Simulation summary

r2SCAN+rVV10 on rescaled PBEsol geometries gives the loosely packed step along the [1-100] direction on the (0001) facet of cobalt (Co) (P63/mmc) (not reconstructed, height of one monolayer) (remark: this method missed its lab check) a formation energy per unit step length extrapolated to the non-interacting step limit from terrace widths between 2.5 and 6.1 Å of 193.5 meV/Å.